First-principles data

## Ti2In5 in P4/mbm, Tl substituting for In (site 1 of 2), 1 in 20
PBEsol+DMFT results
maximum PM-phase persistent d-shell moment: 0.427 μ_B
maximum equal-time d-shell moment: 1.706 μ_B

## CuRuNb in I4mm, tetragonal, (110) face, film thickness 11.4 Å
PBEsol+DMFT results
maximum PM-phase persistent d-shell moment: 0.194 μ_B
maximum equal-time d-shell moment: 1.771 μ_B
quasiparticle mass renormalization: 1.131